compound & system & functional & remark & result \\
\hline
polar orthorhombic (Pca21) HfO2 with Si on 6.25% of the cation sites and Sn on 6.25% of the cation sites & stress-free, one quasi-random Hf28Si2Sn2O64 cell, single domain, axis 1 the long one and 3 along the polarization as counted from fluorite & r2SCAN+rVV10 & the polar phase is strongly distorted & clamped-ion piezoelectric stress constant e33 0.40 C/m²; e33, ionic part -2.77 C/m²; clamped-ion elastic constant C33 468 GPa \\
Sr-Sn co-doped wurtzite GaN with 16.7% Sr and 16.7% Sn on the cation sites & unstressed single-domain crystal, disorder represented by a single Ga$_{32}$Sr$_8$Sn$_8$N$_{48}$ quasirandom cell & r2SCAN+rVV10 & the gap is narrow, which makes responses unsure; linear only in small strains; functionals disagree widely & clamped-ion piezoelectric stress constant e33 -0.75 C/m²; e33, ionic part 1.07 C/m² \\